Crystal; Symmetry; System; Functional; Remark; Formation energy E_f [eV]
perovskite cesium calcium hydride; #221; neutral H monovacancy, 40-atom cell, chemical potentials of the pure elements; r2SCAN+D4; doubtful: it includes the strain energy of another functional's geometry; 1.40
MoCoNi2; I4/mmm; neutral H interstitial, 36-atom cell, from the pure elements; GGA-PBEsol; -; -0.08
Zr₃Pt₄Sb₄; #121; neutral Zr-on-Sb antisite defect (4-fold site), 33-atom cell, chemical potentials of the pure elements; r²SCAN; -; 1.73
manganese pyrovanadate; #2; neutral vanadium-on-Mn antisite defect, 66-atom cell, chemical potentials of the pure elements; MS-PBEl; doubtful: it includes the strain energy of another functional's geometry; -1.10
AsP; #156; neutral O interstitial defect, supercell size: 36 atoms, chemical potential limit: As-rich; r2SCAN+D3(BJ); -; -0.19
In₇PAsSb₅; #1; neutral In monovacancy (site 2 of 7), 28-atom cell, chemical potentials of the pure elements; mBEEF; doubtful: it includes the strain energy of another functional's geometry; 2.90
ordered LiMg₀.₅Zn₀.₅N; #160; neutral Zn monovacancy, 24-atom cell, chemical potentials of the pure elements; r2SCAN+D3(BJ); doubtful: it includes the strain energy of another functional's geometry; 3.23
Heusler ScNi₂Ga; -; neutral Ni monovacancy, 32-atom cell, chemical potentials of the pure elements; r²SCAN; -; 0.36
antimony sulfobromide; #12; neutral Br monovacancy, 36-atom cell, chemical potentials of the pure elements; SG4; doubtful: it includes the strain energy of another functional's geometry; 2.11
AuGaTe2; P1; neutral Au vacancy (site 1 of 2), 32-atom cell, from the pure elements; N12; doubtful: it includes the strain energy of another functional's geometry; 0.62
USbTe; #129; neutral Sb monovacancy, 24-atom cell, chemical potentials of the pure elements; MACE-MPA-0 (machine-learned potential); -; 1.28
NbV₂Ga₂; #12; neutral Ga monovacancy, 30-atom cell, chemical potentials of the pure elements; r²SCAN; -; 3.04
ordered PbS₀.₂₅Se₀.₅Te₀.₂₅; #160; neutral Pb monovacancy (next to 6 Se), 32-atom cell, chemical potentials of the pure elements; DFT-LDA; doubtful: it includes the strain energy of another functional's geometry; 2.48
Mg₂PtPd₃; #65; neutral Pt-on-Mg antisite defect, 36-atom cell, chemical potentials of the pure elements; r²SCAN; -; 1.20
Co₆AgCu; #12; neutral Ag monovacancy, 32-atom cell, chemical potentials of the pure elements; MACE-MPA-0 (machine-learned potential); -; 0.54
Ag₂Te₃Mo₃O₁₆; #5; neutral O monovacancy (site 6 of 8), 24-atom cell, chemical potentials of the pure elements; HSE; doubtful: it includes the strain energy of another functional's geometry; 2.38
YMn₂Ge₂; #139; neutral Ge monovacancy, 25-atom cell, chemical potentials of the pure elements; DFT-LDA; doubtful: it includes the strain energy of another functional's geometry; 3.32
Sr₂Pt₄CuAl₃; #115; neutral Al-on-Pt antisite defect (site 2 of 3), 30-atom cell, chemical potentials of the pure elements; WC; doubtful: it includes the strain energy of another functional's geometry; 1.54
Sr₃SeTe₂; #164; neutral Sr monovacancy (next to 3 Se and 3 Te), 24-atom cell, chemical potentials of the pure elements; r2SCAN+rVV10; -; 6.82
Mn₃WO₆; #146; neutral O monovacancy (site 2 of 2), 40-atom cell, chemical potentials of the pure elements; r²SCAN; -; 5.22
La₂Cu₃Ge; #69; neutral Ge monovacancy, 36-atom cell, chemical potentials of the pure elements; GGA-PBEsol; -; 2.12
Cd₆HgTe₇; #160; neutral Cd-on-Te antisite defect (site 2 of 7), 42-atom cell, chemical potentials of the pure elements; vdW-DF-cx; doubtful: it includes the strain energy of another functional's geometry; 3.30
SrPd₂GaSi; #129; neutral Pd monovacancy (4-fold site), 40-atom cell, chemical potentials of the pure elements; HSE; doubtful: it includes the strain energy of another functional's geometry; 2.30
Sc2Zn3Si; Fmmm; neutral Sc vacancy (next to 2 Sc, 4 Si and 8 Zn), 36-atom cell, from the pure elements; HSE; doubtful: it includes the strain energy of another functional's geometry; 2.56
ordered TaWS₁.₅Se₂.₅; #156; neutral S-on-W antisite defect (site 2 of 2), 36-atom cell, chemical potentials of the pure elements; PET-OMat-S (machine-learned potential); doubtful: it includes the strain energy of another functional's geometry; 4.67
AuTeH; #2; neutral H monovacancy, 36-atom cell, chemical potentials of the pure elements; PET-MAD-S 1.6 (machine-learned potential); doubtful: it includes the strain energy of another functional's geometry; 1.01
ordered In₀.₇₅Ga₀.₂₅P₀.₅Sb₀.₅; #6; neutral P monovacancy (next to 2 Ga and 2 In), 32-atom cell, chemical potentials of the pure elements; PET-OMat-S (machine-learned potential); -; 1.03
pyrite-type PdN2; Pa-3; neutral H interstitial, 48-atom cell, Pd-rich; r2SCAN+D3(BJ)-ATM; doubtful: it includes the strain energy of another functional's geometry; 0.97
Hf2Zr2SnS10; P-1; neutral Sn-on-Zr antisite, 30-atom cell, from the pure elements; r²SCAN; doubtful: it includes the strain energy of another functional's geometry; 4.15
Y₂Pd₂Ga₃; #12; neutral Pd monovacancy, 28-atom cell, chemical potentials of the pure elements; r²SCAN; -; 2.06
ordered MoSe₁.₂₅Te₀.₇₅; #6; neutral Te monovacancy (site 2 of 3), 24-atom cell, chemical potentials of the pure elements; r2SCAN+rVV10; -; 2.60
Hf₂Ta₂WC₅; #166; neutral W monovacancy, 40-atom cell, chemical potentials of the pure elements; GGA-PBEsol; -; 2.20